Formula & Space group & Method & net magnetic moment μ [μ_B/atom] \\
\hline
Ag3Mn3VTe8 & R-3m & PBEsol+SOC & 0.88 \\